Simulation summary

| Formula | Symmetry | Case | Functional | Remark | Result |
|---|---|---|---|---|---|
| WHfSi2O8 | Imm2, no. 44 | - | r²SCAN | - | longest distance from Hf to its first shell of neighbours 2.196 Å |
| HfTa2NbC4 | Cmmm, no. 65 | under uniaxial strain of +1.5% in the [100] direction | GGA-PBE | - | longest distance from Hf to its first shell of neighbours 2.287 Å; mean transverse strain -0.355 % |
| ordered Hf0.75Zr0.25C | Cmmm, no. 65 | - | GGA-PBEsol | - | longest distance from Hf to its first shell of neighbours 2.311 Å |
| Hf2ZrNbO8 | Pmm2, no. 25 | -2.4% equibiaxial strain in (010) | LDA | doubtful | longest distance from Hf to its first shell of neighbours 2.286 Å |
| ErHfC4 | Pmmm, no. 47 | +0.5% equibiaxial strain in (010) | GGA-PBEsol | - | longest distance from Hf to its first shell of neighbours 2.393 Å; strain normal to the (010) plane -0.265 % |
| ordered Hf0.5Ti0.5O2 | Pmmm, no. 47 | - | GGA-PBEsol | - | longest distance from Hf to its first shell of neighbours 2.082 Å |
| GeHfO4 | Cmmm, no. 65 | under uniaxial strain of -1.6% in the [001] direction | GGA-PBE | - | longest distance from Hf to its first shell of neighbours 2.127 Å; mean transverse strain 0.498 % |
| PbHf3Se8 | Cmmm, no. 65 | under uniaxial strain of -1.5% in the [010] direction | GGA-PBEsol | - | longest distance from Hf to its first shell of neighbours 2.690 Å; mean transverse strain 0.330 % |
| ordered Ti0.5Hf0.5 | Pmm2, no. 25 | under uniaxial strain of +1% in the [100] direction | GGA-PBEsol | - | longest distance from Hf to its first shell of neighbours 3.203 Å; mean transverse strain -0.209 % |
| ordered Hf0.75Zr0.25O2 | Amm2, no. 38 | +1.5% equibiaxial strain in (010) | GGA-PBEsol | - | longest distance from Hf to its first shell of neighbours 2.068 Å; strain normal to the (010) plane -1.163 % |
| HfZrNb2N4 | P2/m, no. 10 | -1.6% equibiaxial strain in (001) | GGA-PBEsol | - | longest distance from Hf to its first shell of neighbours 2.198 Å; strain normal to the (001) plane 1.626 % |
| HfZr2VN4 | Pmm2 | +2.4% uniaxial strain along [010] | GGA-PBE | - | longest distance from Hf to its first shell of neighbours 2.312 Å; mean transverse strain -0.363 % |
| Hf2Ti3NbN6 | C2/m, no. 12 | -2% equibiaxial strain in (001) | r²SCAN | - | longest distance from Hf to its first shell of neighbours 2.266 Å; strain normal to the (001) plane 1.186 % |
| HfSiO4 | Cmmm | +1.5% uniaxial strain along [001] | GGA-PBE | - | longest distance from Hf to its first shell of neighbours 2.104 Å; mean transverse strain -0.439 % |
| ordered Hf0.5Zr0.5O2 | P2_1/m, no. 11 | +2% equibiaxial strain in (001) | GGA-PBEsol | - | longest distance from Hf to its first shell of neighbours 2.070 Å; strain normal to the (001) plane -1.519 % |
| Hf5N5O2 | C2/m, no. 12 | +1.6% equibiaxial strain in (001) | GGA-PBE | - | longest distance from Hf to its first shell of neighbours 2.360 Å; strain normal to the (001) plane -1.066 % |
| Hf2ZrSiSe8 | Amm2, no. 38 | at 0.5 GPa | PBE+D3(BJ) | - | longest distance from Hf to its first shell of neighbours 2.771 Å; change in volume -1.723 % |
| HfReS2Te2 | Imm2, no. 44 | - | GGA-PBE | - | longest distance from Hf to its first shell of neighbours 2.473 Å |
| ordered Hf0.5Ti0.5N | Pmmn, no. 59 | -1.5% equibiaxial strain in (001) | GGA-PBE | - | longest distance from Hf to its first shell of neighbours 2.261 Å; strain normal to the (001) plane 0.973 % |
| Hf3NbO8 | Amm2, no. 38 | under uniaxial strain of -1% in the [010] direction | GGA-PBEsol | - | longest distance from Hf to its first shell of neighbours 2.362 Å; mean transverse strain 0.342 % |
| HfTiGe2 | Pmma | +1.5% biaxial strain in the (001) plane | GGA-PBE | - | longest distance from Hf to its first shell of neighbours 2.743 Å; strain normal to the (001) plane -1.763 % |
| Hf3Zr4Sn | Pmm2, no. 25 | under uniaxial strain of +4.5% in the [001] direction | GGA-PBE | - | longest distance from Hf to its first shell of neighbours 3.342 Å; mean transverse strain -1.345 % |
| HfNb3O8 | Immm, no. 71 | - | r²SCAN | - | longest distance from Hf to its first shell of neighbours 2.095 Å |
| Sr2HfSnO6 | C2/m, no. 12 | +1% equibiaxial strain in (001) | GGA-PBE | - | longest distance from Hf to its first shell of neighbours 2.094 Å; strain normal to the (001) plane -0.707 % |